Computed values

With ωB97X-D3(BJ), we obtain for gaseous SbH2(OtBu)⁻ (doublet, anion of: (tert-butoxo)dihydridoantimony) a max. Hirshfeld spin on one terminal H atom at the central Sb of 0.08 and a spin population on t-BuO (Hirshfeld) of 0.18.